Simulation summary

Calculations on a Zn atom (bonded to 4 O at 1.90 to 2.07 Å) (the lower in coupling of 2 such) in amorphous indium gallium zinc oxide with an atomic ratio of In:Ga:Zn = 5:1:6 (defect-free, melt-quenched sample 5) with HSE06 on r2SCAN geometries (remark: such values missed their lab check; a learned potential made the glass) yield a nuclear quadrupole coupling constant C_Q of ⁶⁷Zn of -18.7 MHz.